aqueous conversion of [Sn(C3H4N2)2(H2O)2]²⁺ (distorted seesaw, singlet, ligand bound by 2 ring N, protonated at ring N ×2) to [Sn(C3H4N2)2(H2O)]²⁺ (trigonal pyramidal, singlet, ligand bound by 2 ring N, protonated at ring N ×2), balanced by liquid water; ligand, in any protonation state: imidazole
functional: LC-ωPBE-D3(BJ)/SMD//B3LYP-D4 with no outer waters
remark: not checked against measurements
standard Gibbs energy change (ΔG°, 25 °C): 2.7 kJ mol⁻¹

non-crystalline In–Ga–Zn oxide with [In]:[Ga]:[Zn] = 3:2:1, In atom (bonded to 5 O; 3.42 Å from the defect) at interstitial H (charge -1; as a hydroxyl; nearest metals Ga at 2.6 Å, In at 2.7 Å, In at 2.8 Å, In at 3.0 Å and In at 3.4 Å)
functional: LAK on r2SCAN geometries
remark: such values missed their lab check, which had only other elements; a learned potential made the glass; it may ionize in a larger cell; metals trap two of the electrons, and in HSE06 such forms are almost never as stable as charge +1
¹¹⁵In C_Q: 284 MHz

gas-phase dissociation SbCl2(NEt2) → SbCl2 + NEt2
functional: PBE0-D3(BJ)//ωB97X-D3(BJ)
remark: not checked against measurements
0 K bond dissociation energy: 2.28 eV

non-crystalline In–Ga–Zn oxide with [In]:[Ga]:[Zn] = 1:2:1, O atom (bonded to 1 In, 1 Ga and 1 Zn; 2.78 Å from the defect) at an O vacancy (charge +2; the missing O was bonded to 2 Ga and 1 Zn; nearest metals Ga at 2.5 Å, Zn at 2.7 Å, Ga at 2.7 Å, Ga at 2.9 Å and Ga at 3.1 Å)
functional: HSE06 on r2SCAN geometries
remark: such values missed their lab check; a learned potential made the glass
¹⁷O quadrupole coupling constant (C_Q): 4.61 MHz